r²SCAN gives YbZrS3 (R-3) an electronic permittivity by r2SCAN of 19.56. r²SCAN gives Ti<sub>9</sub>Zn<sub>6</sub>Sn<sub>2</sub>N<sub>6</sub> (P-1, #2) a formation energy of -1.1 eV/atom. r²SCAN gives the (0001) facet of Sc<sub>4</sub>Ir<sub>3</sub>Hg<sub>2</sub> (R-3m, #166) an adsorption energy of whole H2 in r2SCAN of -0.16 eV. r²SCAN gives FeCo2Si3 (Pnma) a bulk modulus of 181 GPa. GGA-PBEsol gives Na3Ca2NbO6 (Fddd) a volume of 13 Å³/atom. LDA gives Hf<sub>3</sub>AlC<sub>2</sub> (P-3m1, #164) a density of 11.48 g/cm³, an energy above competing phases of 13 meV/atom and a states at Fermi level of 0.28 per eV per atom. In the lab, Hf3AlC2 (P63/mmc) shows a density of 10.65 g/cm³ (theoretical density from lattice parameters). r²SCAN gives trihafnium tetranitride (I-43m, #217) a shear modulus of 113 GPa and a Young's modulus of 279 GPa. r2SCAN+rVV10 predicts that CsTaS<sub>3</sub> (Cmc2<sub>1</sub>, #36) has a calculated band gap of 0.6 eV. the study of adsorption in HSE06+D4 (starting from r2SCAN's structures) gives the (0 0 1) facet of TaCd<sub>6</sub>Al<sub>2</sub> (I4/mmm, #139) an adsorption energy of O by HSE06+D4 of 1.22 eV. an optimally tuned hybrid with spin-orbit coupling gives Mg3ZnIn8S16 (P2/m) a calculated band gap of 2.4 eV. r²SCAN predicts that the (1 1 0) facet of Mg<sub>4</sub>W<sub>13</sub>Ru<sub>12</sub> (I-43m, #217) has a surface energy of 2.6 J/m2. r²SCAN predicts that YRhMoO<sub>6</sub> (P2<sub>1</sub>/c, #14) has a formation energy of -2.3 eV/atom. GGA-PBEsol gives the (1 1 1) facet of hafnium monosilicide (Cmcm, #63) a surface energy of 1.8 J/m2. an optimally tuned hybrid with spin-orbit coupling gives Ca<sub>2</sub>CdO<sub>3</sub> (C2/m, #12) a calculated band gap of 4.7 eV. r²SCAN gives NbCoSi (P-62m, #189) a volume of 13 Å³/atom. r²SCAN gives brianite (Na<sub>2</sub>CaMg(PO<sub>4</sub>)<sub>2</sub>) a calculated band gap of 6.1 eV. GGA-PBEsol gives the (1 1 1) facet of MgPt<sub>3</sub>In<sub>5</sub>Te (Fmm2, #42) a surface energy of 0.8 J/m2. r²SCAN gives NaLiSiB3 (R-3m) a density of 1.80 g/cm³, an energy above competing phases of 27 meV/atom and a cohesive energy of 4.49 eV/atom. HSE06 predicts that Ba<sub>2</sub>Ta<sub>2</sub>O<sub>7</sub> (Cmcm, #63) has a calculated band gap of 4.3 eV. r²SCAN gives Ir5B2P (I4/mcm) a volume of 13 Å³/atom. RPBE gives ordered W<sub>0.5</sub>Mo<sub>0.5</sub>NiP<sub>2</sub> (Pmmn, #59) (slab: large) (remark: +2.62 eV on another face) an adsorption energy of C less that of O by RPBE of 2.39 eV. r2SCAN+rVV10 predicts that AcCu<sub>3</sub> (Pnma, #62) has a shear modulus of 26 GPa and a Young's modulus of 71 GPa. r2SCAN+rVV10 gives Rb4MgO3 (P-1) a calculated least direct gap of 1.73 eV. r²SCAN gives ordered Sn<sub>0.5</sub>Ge<sub>0.5</sub>O<sub>2</sub> (P2<sub>1</sub>/c, #14) a formation energy of -1.8 eV/atom.